Task: estimate the HSE result for a Rh_Si center in zinc-blende SiC (3C polytype, charge -1, spin 1, about Cs symmetry, nucleus: C with 4 Si at 1.88 to 1.90 Å, 4.76 Å from the atom with the most spin, mean of 4 alike, the higher in isotropic coupling's size of 2 such) (remark: the ground state is unsure).
Answer: ¹³C hyperfine tensor eigenvalue with the smallest absolute value 6.63 MHz, middle principal component of the carbon-13 HFC tensor (ordered by magnitude) 6.64 MHz, ¹³C hyperfine tensor eigenvalue with the largest absolute value 7.98 MHz and core-polarization correction to the ¹³C Fermi-contact hyperfine coupling -0.18 MHz

Task: estimate the RPBE ΔSCF on r2SCAN+rVV10 geometries result for a surface Si atom (bonded to 3 Ti, and to O of the adsorbate; 0.1 Å above the adsorbate-free surface's top heavy atom) beside reacted SO2 (split into 2 × O (on Si and Ti) and S (on Si and Ti)) on bare C54-TiSi2(001) (coverage 0.64 per nm²) (remark: its lab check passed, but had no case like this; the thin slab distorts; the surface is metastable, as it has a lower form; other products may be lower).
Answer: Si 2p3/2 BE (vs. EF, one-point calibration to experiment) 100.04 eV and Si 2p3/2 core-level shift with respect to the substrate line 0.96 eV

Task: estimate the HSE06 on r2SCAN geometries result for an O atom (bonded to 1 Ga and 2 Zn; 3.55 Å from the defect) at interstitial H (charge +1; as a hydroxyl; nearest metals Ga at 2.4 Å, Zn at 2.6 Å, Ga at 2.7 Å, Zn at 2.9 Å and Ga at 3.1 Å) in gallium zinc oxide (amorphous, 1 Ga per 1 Zn) (remark: such values missed their lab check; a learned potential made the glass).
Answer: C_Q (e²qQ/h) of ¹⁷O 2.65 MHz

Task: estimate the r2SCAN+rVV10 result for a Pca2_1 Hf₀.₅Zr₀.₅O₂(001) ferroelectric capacitor with Ni(001) electrodes under short-circuit boundary conditions (film of 6 cation layers, cation-ordered alloy, lattice-matched fcc Ni, sharp interfaces and one domain, cubic fluorite as the P = 0 reference, at the interface into which the polarization points) (remark: not checked against measurements).
Answer: areal density of Zr(film)–Ni(electrode) contacts 20.8 per nm², minimum Zr(film)–Ni(electrode) interatomic distance d_min 2.56 Å and mean contact distance between the film's zirconium and the electrode's nickel atoms 3.13 Å

Q: What does optB88-vdW//rev-vdW-DF2 give for the reaction CH3OH* → CH3* + OH* on Mo(321) precovered with 10.8 F per nm² (1.11 nm² cell) (remark: the same calculation in rev-vdW-DF2 missed its lab check on clean surfaces' barriers; a structure isn't fully relaxed)?
A: The activation energy from the adsorbed reactant is 1.10 eV, the transition-state energy relative to the separately adsorbed products is 1.97 eV, the apparent activation barrier, referenced to the gas-phase reactant is 0.39 eV and the difference in gas-referenced transition-state energy between the covered and clean surfaces (covered − clean) is 0.71 eV.

Q: What does r²SCAN give for monoclinic (P21/c) ZrO2 with Se on 3.12% of the anion sites (stress-free, Zr32O62Se2 cell) (remark: not checked against measurements)?
A: The mean optical dielectric constant is 5.19.

Q: What does r2SCAN ΔSCF on r2SCAN+rVV10 geometries give for a surface Hf atom (bonded to 6 O, and to N of the adsorbate; 1.5 Å below the adsorbate-free surface's top heavy atom) beside reacted Al(NMe2)3 (turned into C6H19AlN3 (with H from the slab, on Hf and O)) on a-HfO₂ functionalized with OH at 6.7 groups/nm² (coverage = 0.84/nm2) (remark: its lab check passed, but had no case like this; one small patch, and a learned potential made the glass; other products may be lower; less sure for a transition metal in a compound)?
A: The Hf 4f7/2 core-level shift with respect to the substrate line is 0.58 eV, the initial-state component of the Hf 4f7/2 binding energy shift with respect to the substrate line is 0.44 eV and the final-state contribution to the Hf 4f7/2 core-level shift relative to the substrate peak is 0.14 eV.

Q: What does r2SCAN+rVV10 give for a dangling bond of O3≡Si• type near the SiO₂/Si₀.₇₅Ge₀.₂₅(001) interface (Si₀.₇₅Ge₀.₂₅ strained to Si) (3.6 Å into the amorphous SiO2 from interface 2, total charge 0, reaction: Si-H + H2S → Si-SH + H2) (remark: one path at one site in one model; not checked against measurements)?
A: The energy of the initial state with respect to a lone neutral passivated site and a free H₂S molecule is -0.23 eV and the energy of the transition state with respect to a lone neutral passivated site and a free H₂S molecule is 1.47 eV.

Task: estimate the RPBE on r2SCAN geometries result for Fe diffusing by the vacancy mechanism in TiSi [Pnma, no. 62] (substituting for Ti, with an Ti vacancy partner, cell setting b < c < a, rich conditions bounded by the elemental phases or by spontaneous vacancy formation, other compounds neglected) (remark: the same calculation in r2SCAN missed its lab check; diffusion in real samples may be far faster).
Answer: Ti-rich activation energy for diffusion via equilibrium vacancies 5.78 eV and Si-rich activation energy for diffusion via equilibrium vacancies 4.30 eV

Q: What does GGA-PBEsol give for the band of the antisymmetric Hf-Cl stretch of Cl bonded to Hf (2 modes per cell) at the reacting site after the step O-H* + HfCl4 → O-HfCl3* + HCl on β-Si₃N₄(0001) with OH and NH coverages of 6.0 and 6.0 nm⁻² (simulation cell of 1.5 nm²) (remark: not checked against measurements; the product may have lower forms; less sure, as it couples to atoms that were held; rough, from few k-points)?
A: The sum of the two in-plane components of the infrared intensity per cell is 220 km/mol.

Task: estimate the r2SCAN on HSE06 geometries result for Ca on Ga's site next to a vacancy of N in wurtzite GaN [P63mc] (charge +1, spin 1/2, about Cs symmetry, nucleus: Ca with 3 N at 2.21 to 2.25 Å, part of the defect, 3.21 Å from the atom with the most spin).
Answer: ⁴³Ca quadrupolar coupling constant CQ -3.06 MHz and atomic spin population (Voronoi partitioning) 0.122 electrons

Q: What does harmonic transition-state theory on optB88-vdW//rev-vdW-DF2 give for the elementary step Al(CH₃CH(CH₂)CH₃)3Br(ads) → Al(CH₃CH(CH₂)CH₃)3(ads) + Br(ads) on ZrAl₃(110) (D0₂₃ structure, Al termination) (remark: the same calculation in rev-vdW-DF2 missed its lab check on barriers; no saddle was found on the path; a reactant or product has no intact minimum)?
A: The log10(kf/s⁻¹) at 200 °C is 12.0, the log10(kf/s⁻¹) at 300 °C is 12.5 and the log10(kf/s⁻¹) at 400 °C is 12.8.

Task: estimate the HSE06 on r2SCAN geometries result for a Zn atom (neighbours O at 1.92, 2.01 and 2.02 Å; H at 1.60 Å; nearest metal Zn at 2.80 Å; 1.6 Å from the defect) at interstitial H (charge -1; as H on metal; nearest metals Zn at 1.6 Å, Zn at 1.7 Å, Ga at 2.7 Å, Zn at 3.0 Å and Ga at 3.5 Å) in gallium zinc oxide (amorphous, 1 Ga per 2 Zn) (remark: such values missed their lab check; a learned potential made the glass; usually not the lowest form at this charge; includes a lasting rearrangement of the glass).
Answer: C_Q (e²qQ/h) of ⁶⁷Zn -18.5 MHz and quadrupole asymmetry parameter η 0.28

Task: estimate the HSE result for Si_Al-Si_Al in theta-Al₂O₃ (charge -1, spin 1/2, on the Al site with 4 O at a mean 1.77 Å and the Al site with 6 O at a mean 1.93 Å, about Cs symmetry, nucleus: O with 1 Si at 1.70 Å and 2 Al at 1.82 to 1.88 Å, 1.7 Å from the atom with the most spin, mean of 2 alike) (remark: this charge is never the stable one).
Answer: smallest-magnitude principal value of the ¹⁷O hyperfine tensor -84.5 MHz, principal component of A(¹⁷O) with the second-largest magnitude -85.5 MHz, ¹⁷O A-tensor eigenvalue of largest magnitude -120 MHz and core-polarization contribution to the ¹⁷O isotropic hyperfine coupling constant 7.62 MHz

Q: What does r2SCAN+rVV10 give for Sn_2/ZnO(10-10) (wurtzite, bare surface) (putative global minimum, unreacted with the surface) (remark: this method missed its lab check)?
A: The E_bind per atom, free-atom reference (positive = stable) is 2.93 eV.

Task: estimate the RPBE//rev-vdW-DF2 result for the reaction SiH2Cl2* → SiHCl2* + H* on Si-terminated NiSi2(111) precovered with 1.7 PF3 per nm² (1.15 nm² cell) (remark: an adsorbed state may be short-lived).
Answer: transition-state energy relative to the separately adsorbed products 1.39 eV

Q: What does rev-vdW-DF2 give for an ordered monolayer of the thiol C12H23F3S (R-SH → RS* + ½ H2, R = 12,12,12-trifluorododecyl) on bare Al(111) (remark: not checked against measurements; a thicker slab binds a little more weakly; a small difference, which magnifies errors)?
A: The energy change per molecule added on taking the packing density from 3.63 to 4.15 per nm² (negative if energy is released) is -1.6 eV and the energy change per molecule added on taking the packing density from 4.15 to 4.84 per nm² (negative if energy is released) is -1.4 eV.

Q: What does optB88-vdW//rev-vdW-DF2 give for the reaction CuI* → Cu* + I* on Al-terminated θ-CuAl2(001) precovered with 6.8 I per nm² (A = 1.46 nm²) (remark: the same calculation in rev-vdW-DF2 missed its lab check on clean surfaces' barriers; the surface itself rearranges; an adsorbed atom has sunk below the surface; an adsorbed state may be short-lived; the saddle has no imaginary mode on a rigid slab; the saddle is mainly another motion than the bond's breaking; a reactant or product has no intact minimum)?
A: The transition-state energy relative to the separately adsorbed products is 0.42 eV.

Q: What does PBE0-D3(BJ) on r2SCAN+rVV10 geometries give for the reaction Se-Se + HBr → Se-Br + H-Se of one molecule with one Se-Se bond in GeSe₂ with an amorphous structure (one 2.34 Å bond taken as representative, with the attacked Se bonded to 1 Se and 1 Ge and the leaving Se bonded to 1 Se and 1 Ge at an angle of 102° to the bond) (remark: not checked against measurements; a learned potential made the glass)?
A: The insertion energy of the intact molecule from the gas phase to a site beside the bond in the empty glass is -0.58 eV.

Q: What does RPBE give for Cu grain boundary diffusion along the Σ9 (221)[1-10] symmetric tilt boundary in fcc Ir (remark: the same calculation in r2SCAN missed its lab check)?
A: The Q along [1-10] (formation + migration) is 2.33 eV, the Q along [11-4] (formation + migration) is 2.72 eV, the activation energy in the easiest direction minus the bulk value is -1.48 eV and the Ea,gb(min) − Ea,bulk + ΔE_seg is -1.69 eV.

Task: estimate the PBEsol on rescaled r2SCAN geometries result for a freestanding [110]-oriented nanowire, 0.43 nm in diameter, of Mo₃Si [Pm-3n, no. 223] (7 atoms/cell, cell formula Mo₅Si₂, 300 K, I ∥ wire axis) (remark: not checked against measurements; functionals differ widely on its moments; gapped, so only thermal carriers conduct and the value is very unsure).
Answer: ballistic conductance 0.000 G₀, ballistic conductance per unit cross-sectional area 0.000 ×10¹⁵ S/m², ballistic conductance per unit area relative to bulk 0.000 and σ/σ_bulk (same constant τ) 0.000

Q: What does HSE06 on r2SCAN geometries give for V_Ge at the 90° Shockley partial dislocation line in Ge [Fd-3m, no. 227] (Burgers vector 1/6⟨112⟩, line along ⟨110⟩, glide plane (111), core structure: glide set, with the single-period reconstruction, one defect per 16.1 Å of line) (remark: the same calculation in r2SCAN missed its lab check in Si; an electronic state is unsure; may include the metastable core's own relaxation)?
A: The segregation energy to the dislocation with EF at VBM + 0.04 eV, sign chosen so that positive means attraction is 2.22 eV and the segregation energy to the dislocation with EF at VBM + 0.61 eV, sign chosen so that positive means attraction is 1.77 eV.

Q: What does optB88-vdW on rev-vdW-DF2 geometries give for an ordered monolayer of the thiol C10H5F17S (R-SH → RS* + H*, R = 1H,1H,2H,2H-perfluorodecyl, H* on a surface anion) on bare (001)-oriented monoclinic ZrO₂ surface (3.73 molecules per square nanometre, with 1 in the computational cell) (remark: not checked against measurements; the surface may rebuild to a lower form)?
A: The monolayer formation energy per molecule from the uncoated substrate and the vapor (negative values favorable) is -2.61 eV.

Q: What does r2SCAN+rVV10//rev-vdW-DF2 give for SiH₂I₂* → SiHI₂* + H* on CoSi(100) (Co/Si-terminated) with 3.2 nm⁻² of preadsorbed N,N'-dimethylacetamidinate (1.56 nm² cell, Me-amd: N,N'-dimethylacetamidinate) (remark: the same calculation in rev-vdW-DF2 missed its lab check on clean surfaces' barriers; the layer has a lower arrangement that the search missed; the barrier may be too low, as DFT didn't follow the whole path; any barrier to entering the layer is left out; the slab's lower magnetic state isn't used)?
A: The apparent activation barrier, referenced to the gas-phase reactant is -0.32 eV.

Q: What does ωB97X-D3(BJ) give for the product adduct in the gas-phase ligand-exchange reaction of TiHI₃ with AlH₃ to give TiH₂I₂ and AlH₂I (calculated as a singlet)?
A: The Ti–I distance (bond broken in the reaction) is 2.81 Å, the MBO(Ti–I) for the bond broken during the reaction is 0.58, the Al–H distance (bond broken in the reaction) is 2.85 Å, the MBO(Al–H) for the bond broken during the reaction is 0.03, the Ti-H bond distance (bond that forms during the reaction) is 1.64 Å and the Ti-H Mayer bond order (bond formed by the reaction) is 0.94.

Q: What does transition-state theory on PBEsol give for an adsorbed Rh monomer at a type-B step (triangular microfacet) on Hf(0001) (remark: the same calculation in r2SCAN+rVV10 missed its lab check on barriers; the prefactor is assumed, and may be tenfold off)?
A: The step-edge exchange rate per path for adatom descent at 25 °C is 1100 s⁻¹, the step-edge exchange rate per path for adatom descent at 100 °C is 85000 s⁻¹, the step-edge exchange rate per path for adatom descent at 250 °C is 1.2e+07 s⁻¹ and the step-edge exchange rate per path for adatom descent at 400 °C is 1.9e+08 s⁻¹.

Q: What does r2SCAN+rVV10//rev-vdW-DF2 give for atomic I coadsorbed with 11.8 preadsorbed F atoms per nm² on Ru(0001) (A = 1.02 nm²) (remark: the same calculation in rev-vdW-DF2 missed its lab check on clean surfaces)?
A: The E_ads (negative if bound) is -2.50 eV and the ΔE_ads relative to the clean surface (positive = weaker adsorption) is 1.40 eV.

Task: estimate the r²SCAN result for an O atom (bonded to 2 In and 2 Zn; 3.53 Å from the defect) at an O vacancy holding two H (charge +2; as one H on metal and a hydroxyl; the missing O was bonded to 4 Zn; nearest metals Zn at 1.9 Å, Zn at 1.9 Å, Zn at 2.0 Å, Zn at 2.0 Å and Ga at 3.6 Å) in amorphous oxide with a metal composition of In:Ga:Zn = 5:1:6 (remark: not checked against measurements; a learned potential made the glass; without the cell's charged background, about 0.2 eV higher per unit of positive charge; with the core hole its sign may differ).
Answer: O 1s XPS binding energy shift (initial-state approximation) referenced to the mean of all O sites in the defect-free film 0.17 eV and initial-state contribution to the O 1s binding energy shift, referenced to the same atom with no defect present 0.32 eV

Task: estimate the optB88-vdW//rev-vdW-DF2 result for AlH(CH₃)₂* → Al(CH₃)₂* + H* on Al-precovered Al/Co-terminated CoAl(110) (14.3 Al/nm²) (A = 0.91 nm²) (remark: the same calculation in rev-vdW-DF2 missed its lab check on clean surfaces' barriers; an adsorbed state may be short-lived).
Answer: transition-state energy relative to the separately adsorbed products 0.05 eV

Q: What does a collision-limit estimate on ωB97M-V//PBE0-D3(BJ) give for the gas-phase reaction Bi(CF3)3 → Bi(CF3)2 + CF3 (remark: not checked against measurements)?
A: The upper-bound log10 k(p→∞) at 200 °C, with k in s⁻¹ is -2.1, the upper-bound log10 k(p→∞) at 300 °C, with k in s⁻¹ is 1.8 and the upper-bound log10 k(p→∞) at 400 °C, with k in s⁻¹ is 4.5.

Q: What does r2SCAN+rVV10 give for Mn_5 cluster adsorbed on Cu(100) (minimum-energy piled-up or vertical arrangement)?
A: The closest Mn···Mn contact within the cluster is 2.68 Å, the shortest distance to a surface Cu atom is 2.48 Å, the Q_Bader of the cluster is 1.56 e, the net Hirshfeld spin moment of the cluster is 5.0 Bohr magnetons and the cluster/support interaction energy with the isolated cluster kept at its adsorbed geometry (positive for attraction) is 9.18 eV.

Q: What does transition-state theory on HSE06-D3(BJ)//r2SCAN+rVV10 give for the reaction OH* + H2O2 → OOH* + H2O (surface group's replacement) on hydroxylated anatase-phase TiO₂ (001), terminal OH site density 4.7 per nm² (surface supercell of 1.28 nm²) (remark: not checked against measurements; a higher saddle may lie on the way; the products lie above the transition state)?
A: The log10 k_ads→TS (k in s⁻¹) at 300 °C is 5.6 and the log10 k_ads→TS (k in s⁻¹) at 400 °C is 6.7.